Calculated properties

AMSET without the carriers' screening of phonons (r2SCAN's bands fitted to HSE06's, with spin-orbit coupling) run on Cu2InGaS4 (space group I-42m) finished: mobility of holes at 600 K by AMSET = 17 cm²/(V s), peak power factor with holes at 600 K by AMSET = 25.6 μW/(cm K²), Seebeck coefficient with 10¹⁹ holes per cm³ at 600 K by AMSET = 483 μV/K, peak figure of merit with holes at 600 K for an assumed lattice = 0.84, mobility of holes at 600 K by AMSET along the second-best axis = 17 cm²/(V s), rate at which polar phonons scatter holes in the pure crystal at 600 K = 117.2 per ps